DFT results

When Ga₂P₂Sr (P6₃/mmc) is calculated with DFT (PBEsol), the arithmetic mean of the Voigt and Reuss shear moduli is 46.43 GPa, the E_VRH is 112.8 GPa, the elastic modulus C11 is 129.6 GPa, the elastic modulus C12 is 37.47 GPa, the elastic modulus C13 is 33.92 GPa and the elastic modulus C33 is 124.7 GPa.

We ran HSE12 on Sr2In (P-62m) and found that its arithmetic mean of the Voigt and Reuss shear moduli is 14.38 GPa, its E_VRH is 35.45 GPa, its elastic modulus C11 is 42.73 GPa, its elastic modulus C12 is 14.73 GPa, its elastic modulus C13 is 14.49 GPa and its elastic modulus C33 is 29.32 GPa.

When NaSbSe₂ (R3̄m) is calculated with PET-OMat-S (machine-learned potential), the arithmetic mean of the Voigt and Reuss shear moduli is 20.12 GPa, the E_VRH is 50.86 GPa, the elastic modulus C11 is 72.29 GPa, the elastic modulus C12 is 21.60 GPa, the elastic modulus C13 is 22.27 GPa and the elastic modulus C33 is 50.59 GPa.

When CuPPdSSe (Cmc2₁) is calculated with SevenNet-0 (machine-learned potential) (remark: doubtful: it relaxed to a cell whose proportions differ from the given one's by over 8%), the arithmetic mean of the Voigt and Reuss shear moduli is 14.95 GPa, the E_VRH is 41.55 GPa, the Voigt-Reuss-Hill Poisson ratio ν_VRH is 0.390, the longitudinal sound speed in the polycrystalline material is 3.857 km s⁻¹, the polycrystalline shear wave velocity is 1.639 km s⁻¹ and the Debye temperature (elastic) is 208.1 K.

When Co₄MnNi₄ (I4/mmm) is calculated with MEAM (force field), the arithmetic mean of the Voigt and Reuss shear moduli is 78.99 GPa, the E_VRH is 208.8 GPa, the elastic modulus C11 is 318.8 GPa, the elastic modulus C12 is 114.4 GPa, the elastic modulus C13 is 154.4 GPa and the elastic modulus C33 is 270.8 GPa.

We ran PET-OMat-S (machine-learned potential) on FeLu₄Mg₃ (P4/mmm) (with the lattice vectors of Lu₄FeZn₃) and found that its arithmetic mean of the Voigt and Reuss shear moduli is 31.90 GPa, its E_VRH is 85.18 GPa, its elastic modulus C11 is 119.1 GPa, its elastic modulus C12 is 65.74 GPa, its elastic modulus C13 is 76.33 GPa and its elastic modulus C33 is 100.2 GPa.

When Co₄Ir₂MoTi (Amm2) is calculated with SevenNet-0 (machine-learned potential), the arithmetic mean of the Voigt and Reuss shear moduli is 53.49 GPa, the E_VRH is 148.2 GPa, the Voigt-Reuss-Hill Poisson ratio ν_VRH is 0.385, the longitudinal sound speed in the polycrystalline material is 4.792 km s⁻¹, the polycrystalline shear wave velocity is 2.073 km s⁻¹ and the Debye temperature (elastic) is 298.5 K.

When O₃SiZn (Pnma) is calculated with rigid-ion Morse (force field), the arithmetic mean of the Voigt and Reuss shear moduli is 117.2 GPa, the E_VRH is 302.8 GPa, the Voigt-Reuss-Hill Poisson ratio ν_VRH is 0.292, the longitudinal sound speed in the polycrystalline material is 8.526 km s⁻¹, the polycrystalline shear wave velocity is 4.621 km s⁻¹ and the Debye temperature (elastic) is 750.4 K.

When GeMg₂O₄ (I4̄2d) is calculated with SevenNet-l3i5 (machine-learned potential), the arithmetic mean of the Voigt and Reuss shear moduli is 38.70 GPa, the E_VRH is 102.2 GPa, the elastic modulus C11 is 117.9 GPa, the elastic modulus C12 is 82.53 GPa, the elastic modulus C13 is 76.94 GPa and the elastic modulus C33 is 143.2 GPa. Experimentally, GeMg2O4 (spinel, Fd-3m) has a shear modulus of 110 GPa (single crystal, 298 K).

When S₄Se₄Ti₃W (R3m) is calculated with SevenNet-l3i5 (machine-learned potential), the arithmetic mean of the Voigt and Reuss shear moduli is 14.98 GPa, the E_VRH is 39.91 GPa, the elastic modulus C11 is 60.65 GPa, the elastic modulus C12 is 27.46 GPa, the elastic modulus C13 is 27.88 GPa and the elastic modulus C33 is 69.63 GPa.

We ran MACE-MPA-0 (machine-learned potential) on BaHfSb2O8 (C2/m) and found that its arithmetic mean of the Voigt and Reuss shear moduli is 24.12 GPa, its E_VRH is 60.47 GPa, its Voigt-Reuss-Hill Poisson ratio ν_VRH is 0.254, its longitudinal sound speed in the polycrystalline material is 3.740 km s⁻¹, its polycrystalline shear wave velocity is 2.149 km s⁻¹ and its Debye temperature (elastic) is 270.1 K.

When ordered IrAl₀.₅Ga₀.₅ (Fm3̄m) is calculated with DFT (PBEsol), the arithmetic mean of the Voigt and Reuss shear moduli is 68.01 GPa, the E_VRH is 187.1 GPa, the elastic modulus C11 is 293.1 GPa, the elastic modulus C12 is 229.7 GPa, the elastic modulus C44 is 112.7 GPa and the Voigt-Reuss-Hill Poisson ratio ν_VRH is 0.376.